First-principles data

Formula; Space group; System; Theory; Result
MnP-type RuP; -; at 8 GPa; DFT-LDA; electronic density of states near the Fermi level (within about 0.2 eV) 0.534 states/eV per atom
FePtPd3Ni3; Pmm2; -; GAM; "electronic density of states near the Fermi level (within about 0.2 eV) 1.216 states/eV per atom; spin polarization P close to the Fermi level -72.16 %; largest local magnetic moment (spin contribution) 3.258 μ_B"